InAl<sub>2</sub>N<sub>3</sub> (P6<sub>3</sub>mc); r²SCAN; density 4.84 g/cm³; energy above competing phases 115 meV/atom; cohesive energy 5.00 eV/atom
RaSrZr2O6 (P4/mmm); r²SCANh (remark: without LO-TO splitting); highest zone-center phonon 761 cm-1
KNb<sub>6</sub>Se<sub>8</sub> (P-3); r²SCAN; magnetic moment 0.00 μB/atom
CdGaSbTe (R3m); HSE06; theoretical least direct gap 0.67 eV